{"compound": "BiGa2Ba5", "space_group": "I4/mcm, No. 140", "method": "r²SCAN, with independent particles", "film's extinction coefficient k at 365 nm": 1.97, "film's refractive index n at 365 nm": 2.25}
{"compound": "AgCa", "space_group": "Cmcm, No. 63", "method": "r²SCAN, with independent particles", "film's extinction coefficient k at 365 nm": 1.78, "film's refractive index n at 365 nm": 0.60}
{"compound": "Cr2ScSbO8", "space_group": "Cm, No. 8", "method": "r²SCAN+U with the gap of HSE06, with independent particles", "film's extinction coefficient k at 365 nm": 0.33, "film's refractive index n at 365 nm": 2.43}
{"compound": "β-silver telluride", "method": "r²SCAN+rVV10, with independent particles", "film's extinction coefficient k at 365 nm": 2.55, "film's refractive index n at 365 nm": 3.05}
{"compound": "ZnInGeAs3", "space_group": "Cm", "method": "r²SCAN, with independent particles", "film's extinction coefficient k at 365 nm": 1.76, "film's refractive index n at 365 nm": 3.86}
{"compound": "Ti2ScN", "space_group": "R-3m, No. 166", "method": "r²SCAN, with independent particles", "film's extinction coefficient k at 365 nm": 2.49, "film's refractive index n at 365 nm": 2.37}
{"compound": "RuLaSi2", "space_group": "P21/m, No. 11", "method": "r²SCAN, with independent particles", "film's extinction coefficient k at 365 nm": 2.29, "film's refractive index n at 365 nm": 2.77}
{"compound": "orthorhombic palladium diselenide", "method": "r²SCAN+rVV10, with independent particles", "film's extinction coefficient k at 365 nm": 2.11, "film's refractive index n at 365 nm": 2.61}
{"compound": "Ra2Mn2Sb2O", "space_group": "P63/mmc", "method": "r²SCAN+rVV10 with the gap of HSE06, with independent particles", "film's extinction coefficient k at 365 nm": 1.74, "film's refractive index n at 365 nm": 2.70}
{"compound": "Sc5SbSe4", "space_group": "R-3m, No. 166", "method": "r²SCAN, with independent particles", "film's extinction coefficient k at 365 nm": 1.06, "film's refractive index n at 365 nm": 2.22}
{"compound": "Pb5Pd3Nd2", "space_group": "Cmc21, No. 36", "method": "r²SCAN, with independent particles", "film's extinction coefficient k at 365 nm": 2.77, "film's refractive index n at 365 nm": 2.03}
{"compound": "CuPdSr", "space_group": "Imma, No. 74", "method": "r²SCAN, with independent particles", "film's extinction coefficient k at 365 nm": 2.21, "film's refractive index n at 365 nm": 1.65}
{"compound": "Ba4ZrNb9O18", "space_group": "I4/mmm", "method": "r²SCAN, with independent particles", "film's extinction coefficient k at 365 nm": 1.28, "film's refractive index n at 365 nm": 2.00}
{"compound": "γ-trititanium pentoxide", "method": "r²SCAN+U with the gap of HSE06, with independent particles", "film's extinction coefficient k at 365 nm": 0.22, "film's refractive index n at 365 nm": 2.09}
{"compound": "RbCaZrF7", "space_group": "Cmcm", "method": "r²SCAN with the gap of HSE06, with independent particles", "film's extinction coefficient k at 365 nm": 0.00, "film's refractive index n at 365 nm": 1.47}
{"compound": "perovskite CaZrS3", "space_group": "Pnma", "method": "r²SCAN with the gap of HSE06, with independent particles", "film's extinction coefficient k at 365 nm": 1.49, "film's refractive index n at 365 nm": 3.60}
{"compound": "SmCuSb2", "space_group": "P4/nmm", "method": "r²SCAN, with independent particles", "film's extinction coefficient k at 365 nm": 3.02, "film's refractive index n at 365 nm": 2.66}
{"compound": "AlPd6V", "space_group": "P4/mmm, No. 123", "method": "r²SCAN, with independent particles", "film's extinction coefficient k at 365 nm": 3.20, "film's refractive index n at 365 nm": 1.93}
{"compound": "Nb3P", "space_group": "I-4, No. 82", "method": "r²SCAN, with independent particles", "film's extinction coefficient k at 365 nm": 3.07, "film's refractive index n at 365 nm": 2.68}
{"compound": "Sc3Se3S", "space_group": "Cm, No. 8", "method": "r²SCAN, with independent particles", "film's extinction coefficient k at 365 nm": 1.34, "film's refractive index n at 365 nm": 2.81}
{"compound": "Co8Mn3Si5", "space_group": "Pm-3m, No. 221", "method": "r²SCAN, with independent particles", "film's extinction coefficient k at 365 nm": 3.01, "film's refractive index n at 365 nm": 3.25}
{"compound": "FeCo4Al", "space_group": "P3m1", "method": "r²SCAN, with independent particles", "film's extinction coefficient k at 365 nm": 3.02, "film's refractive index n at 365 nm": 2.18}
{"compound": "TiGeSi", "space_group": "Cmcm", "method": "r²SCAN, with independent particles", "film's extinction coefficient k at 365 nm": 3.07, "film's refractive index n at 365 nm": 3.66}
{"compound": "Mn3Ca2O8", "space_group": "C2/m, No. 12", "method": "r²SCAN+U with the gap of HSE06, with independent particles", "film's extinction coefficient k at 365 nm": 0.00, "film's refractive index n at 365 nm": 2.55}
{"compound": "Ag3Mg3Sc2", "space_group": "R3m, No. 160", "method": "r²SCAN, with independent particles", "film's extinction coefficient k at 365 nm": 2.00, "film's refractive index n at 365 nm": 1.91}
{"compound": "Sc3Sb2Te", "space_group": "Immm, No. 71", "method": "r²SCAN+rVV10, with independent particles", "film's extinction coefficient k at 365 nm": 2.10, "film's refractive index n at 365 nm": 2.80}
{"compound": "Zn9Pd2Sr", "space_group": "I41/amd, No. 141", "method": "r²SCAN, with independent particles", "film's extinction coefficient k at 365 nm": 2.81, "film's refractive index n at 365 nm": 1.57}
{"compound": "Dy5P4S", "space_group": "I4/m", "method": "r²SCAN, with independent particles", "film's extinction coefficient k at 365 nm": 1.47, "film's refractive index n at 365 nm": 2.86}
{"compound": "Mo4VSi3", "space_group": "I4/mcm, No. 140", "method": "r²SCAN, with independent particles", "film's extinction coefficient k at 365 nm": 3.13, "film's refractive index n at 365 nm": 2.98}
{"compound": "Tl2Ti4O9", "space_group": "C2/m", "method": "r²SCAN with the gap of HSE06, with independent particles", "film's extinction coefficient k at 365 nm": 0.00, "film's refractive index n at 365 nm": 2.53}
{"compound": "Nb2LiO5", "space_group": "P1, No. 1", "method": "r²SCAN with the gap of HSE06, with independent particles", "film's extinction coefficient k at 365 nm": 0.27, "film's refractive index n at 365 nm": 2.29}
{"compound": "CuHf2Ge4", "space_group": "Cmcm, No. 63", "method": "r²SCAN, with independent particles", "film's extinction coefficient k at 365 nm": 2.92, "film's refractive index n at 365 nm": 2.98}